Computed values

the gas-phase abstraction Ni(acac)2 + NH2 → Ni(CH3C(O)CHC(CH2)O)(acac) + NH3 (acac: acetylacetonate) was studied in ωB97X-D3(BJ) (remark: a ground state's spin is unsure), where its activation entropy at 298 K and 1 bar (from separated reactants, quartet path) equals -153.6 J/(mol K) and its zero-point contribution to the activation enthalpy (from separated reactants, quartet path) equals -0.4 kJ/mol.

the gas-phase oxidative addition Ru(cymene) + CH3OH → RuH(cymene)(CH3O) (cymene: p-cymene) was studied in ωB97X-D3(BJ) (ωB97X-V for some structures), where its activation entropy at 298 K and 1 bar (from separated reactants, triplet path) equals -158.1 J/(mol K) and its zero-point contribution to the activation enthalpy (from separated reactants, triplet path) equals -8.7 kJ/mol.

the gas-phase protolysis Sc(MeCp)3 + HI → Sc(MeCp)2I + MeCpH (MeCpH: 1-methylcyclopentadiene) was studied in ωB97X-D3(BJ), where its activation entropy at 298 K and 1 bar (from separated reactants, singlet path) equals -155.6 J/(mol K) and its zero-point contribution to the activation enthalpy (from separated reactants, singlet path) equals 2.4 kJ/mol.

Within ωB97X-D3(BJ), the gas-phase protolysis MgCp2 + CH3OH → Mg(CH3O)Cp + CpH is found to have an activation entropy at 298 K and 1 bar (from separated reactants, singlet path) of -142.1 J/(mol K) and a zero-point contribution to the activation enthalpy (from separated reactants, singlet path) of -8.7 kJ/mol.